Simulation summary

We ran r2SCAN on NaLiMgTe2 (I-4m2) and found that its mass per unit volume is 3.529 g/cc, its mean nearest-neighbour (NN) spacing is 2.978 Å, its lattice constant a is 4.450 Å, its unit-cell parameter c is 14.70 Å and its avg. NN distance at the Na site (8 neighbors) is 3.723 Å. When Hf2MoCN2 (Imm2) is calculated with PBEsol, the mass per unit volume is 12.21 g/cc, the mean nearest-neighbour (NN) spacing is 2.188 Å, the lattice constant a is 3.152 Å, the lattice parameter b is 4.468 Å, the unit-cell parameter c is 9.518 Å and the avg. NN distance at the Mo site (6 neighbors) is 2.250 Å. We ran r2SCAN on Zn2Hg2Se2STe (Pm) and found that its mass per unit volume is 6.669 g/cc, its mean nearest-neighbour (NN) spacing is 2.490 Å, its lattice constant a is 6.917 Å, its lattice parameter b is 4.183 Å, its unit-cell parameter c is 7.312 Å and its angle β between the conventional lattice vectors a and c is 90.56 °. When Pd2Ga3 (P-3m1) is calculated with r2SCAN, the mass per unit volume is 8.648 g/cc, the mean nearest-neighbour (NN) spacing is 2.532 Å, the lattice constant a is 4.252 Å, the unit-cell parameter c is 5.176 Å and the average Ga-site bond length (first coordination sphere) is 2.768 Å. We ran HSE06 on AuBi3O6 (P2/m) and found that its mass per unit volume is 9.845 g/cc, its mean nearest-neighbour (NN) spacing is 2.127 Å, its lattice constant a is 3.997 Å, its lattice parameter b is 5.635 Å, its unit-cell parameter c is 6.981 Å and its angle β between the conventional lattice vectors a and c is 99.27 °. We ran r2SCAN on YPt2Ga3 (P6/mmm) and found that its mass per unit volume is 10.93 g/cc, its mean nearest-neighbour (NN) spacing is 2.695 Å, its lattice constant a is 5.342 Å, its unit-cell parameter c is 4.230 Å and its avg. NN distance at the Pt site (6 neighbors) is 2.618 Å. We ran r2SCAN on WTiN (P2/m) and found that its mass per unit volume is 11.27 g/cc, its mean nearest-neighbour (NN) spacing is 2.083 Å, its lattice constant a is 5.137 Å, its lattice parameter b is 2.834 Å, its unit-cell parameter c is 5.299 Å and its angle β between the conventional lattice vectors a and c is 110.1 °. When CdHgS2 (P-4m2) ((4,4) superlattice) is calculated with r2SCAN, the mass per unit volume is 6.089 g/cc, the mean nearest-neighbour (NN) spacing is 2.554 Å, the lattice constant a is 4.177 Å, the unit-cell parameter c is 23.58 Å, the mean bond length at the Cd site for 4-fold coordination is 2.546 Å and the mean bond length at the Hg site for 4-fold coordination is 2.566 Å. When rubidium monosilicide (RbSi) (P-62m) is calculated with r2SCAN, the mass per unit volume is 2.027 g/cc, the mean nearest-neighbour (NN) spacing is 2.930 Å, the lattice constant a is 9.438 Å, the unit-cell parameter c is 7.236 Å and the average Si-site bond length (first coordination sphere) is 2.121 Å. When Zr2Zn3Si (Pmm2) is calculated with r2SCAN, the mass per unit volume is 6.769 g/cc, the mean nearest-neighbour (NN) spacing is 2.563 Å, the lattice constant a is 3.295 Å, the lattice parameter b is 4.185 Å, the unit-cell parameter c is 7.236 Å and the avg. NN distance at the Si site (3 neighbors) is 2.427 Å. We ran r2SCAN on CdZn5Se6 (P3m1) and found that its mass per unit volume is 5.330 g/cc, its mean nearest-neighbour (NN) spacing is 2.468 Å, its lattice constant a is 4.046 Å, its unit-cell parameter c is 20.07 Å and its avg. NN distance at the Se site (4 neighbors) is 2.490 Å. When Hf2RhAu (P4/mmm) is calculated with r2SCAN, the mass per unit volume is 14.91 g/cc, the mean nearest-neighbour (NN) spacing is 2.849 Å, the lattice constant a is 3.207 Å, the unit-cell parameter c is 7.114 Å and the avg. NN distance at the Au site (14 neighbors) is 3.111 Å. When gallium(II) oxide (GaO) (P63mc) is calculated with r2SCAN, the mass per unit volume is 5.350 g/cc, the mean nearest-neighbour (NN) spacing is 2.016 Å, the lattice constant a is 3.128 Å, the unit-cell parameter c is 6.282 Å and the shortest interatomic distance involving Ga is 2.016 Å. We ran HSE06 on thallium bismuth ditelluride (TlBiTe2) (R3m) and found that its mass per unit volume is 7.708 g/cc, its mean nearest-neighbour (NN) spacing is 3.202 Å, its lattice constant a is 4.483 Å, its unit-cell parameter c is 24.83 Å and its average Te-site bond length (first coordination sphere) is 3.228 Å. Measurements on TlBiTe2 (rhombohedral, R-3m) find a density of 8.06 g/cm³ (experimental density). We ran r2SCAN on ZnRuGa (Cmcm) and found that its mass per unit volume is 9.453 g/cc, its mean nearest-neighbour (NN) spacing is 2.551 Å, its lattice constant a is 4.412 Å, its lattice parameter b is 8.449 Å, its unit-cell parameter c is 4.452 Å and its avg. NN distance at the Zn site (14 neighbors) is 2.802 Å. When Ti4SnC2Se (P-6m2) is calculated with r2SCAN, the mass per unit volume is 6.046 g/cc, the mean nearest-neighbour (NN) spacing is 2.311 Å, the lattice constant a is 3.215 Å, the unit-cell parameter c is 12.68 Å and the avg. NN distance at the Ti site (3 neighbors) is 2.156 Å.